DFT results

compound  space group  case  theory  remark  result
tetragonal SrAg₂PtGe  I4mm, No. 107  -  PBEsol  -  DOS within ~0.2 eV of EF 0.452 states/eV per atom; Voigt–Reuss–Hill shear modulus 26.96 GPa; polycrystalline Young's modulus (Hill) 73.11 GPa; elastic stiffness c11 98.45 GPa; elastic stiffness c12 65.03 GPa; elastic stiffness c13 80.57 GPa
delafossite CuAlO₂  R3̄m, No. 166  +0.8% axial strain in the [112̄0] direction  PBEsol+DMFT  -  largest screened d-shell local moment in the paramagnetic phase 0.006 μB; largest instantaneous d-shell magnetic moment 0.365 μB
HfMnPdRh  F-43m  -  HSE06  -  E_f -0.83 eV atom⁻¹
monoclinic Ga₄AlP₂Bi₃  Cm, No. 8  -  LDA  -  DOS within ~0.4 eV of EF 0.073 states/eV per atom
Sc2GeSb  R-3m  -  HSE06  -  mean atomic volume 23.0 Å^3/atom
hexagonal La₂AuCuGe₂  P6̄m2, No. 187  -  HSE06  -  elastic stiffness c33 109.1 GPa; elastic stiffness c44 46.98 GPa; VRH Poisson's ratio 0.250; longitudinal wave speed cL in a polycrystal 4.278 km s⁻¹; polycrystalline transverse sound velocity 2.470 km s⁻¹; θD^el 286.6 K
triclinic TlGaCl₅F  P1, No. 1  -  r²SCAN  -  E_f -1.21 eV atom⁻¹
MgZrAg  P63/mmc  -  PBEsol  -  ab-plane ρ × λ 29.13 10⁻¹⁶ Ω m²; ρλ along the c-axis 8.392 10⁻¹⁶ Ω m²; VRH Poisson's ratio 0.291; longitudinal wave speed cL in a polycrystal 4.704 km s⁻¹; polycrystalline transverse sound velocity 2.556 km s⁻¹; θD^el 317.4 K
tetragonal ordered Hf₀.₅Ti₁.₅Ge  I4mm, No. 107  -  PET-OMAD-S (machine-learned potential)  -  lowest zone-centre optic mode frequency (negative when imaginary) 107.6 cm^-1
tetragonal Fe₂Pd₃Cu  P4/mmm, No. 123  -  r²SCAN  -  mean atomic volume 13.6 Å^3/atom
hexagonal TiReSi  P6̄2m, No. 189  -  LDA  -  mean atomic volume 13.9 Å^3/atom
BaGaAs  P3m1  -  LDA  without LO-TO splitting  ω_max(Γ) 181 cm^-1
trigonal BaIrSnO₆  P312, No. 149  in the BaIrGeO₆ lattice  HSE06  -  lowest zone-centre optic mode frequency (negative when imaginary) 97.97 cm^-1
tetragonal MgScCu  I4mm, No. 107  -  HSE06  -  DOS within ~0.2 eV of EF 0.556 states/eV per atom; mean carrier speed at the Fermi energy 6.166 10⁵ m/s; Voigt–Reuss–Hill shear modulus 38.26 GPa; polycrystalline Young's modulus (Hill) 94.64 GPa; elastic stiffness c11 104.8 GPa; elastic stiffness c12 30.05 GPa
rhombohedral InSbGeTe₄  R3m, No. 160  +2% biaxial (0001) strain at constant perpendicular cell length  r2SCAN+rVV10  -  computed Eg (direct) 0.760 eV
YHfIr2Al  I-4m2  -  r2SCAN+rVV10  -  E_f -0.91 eV atom⁻¹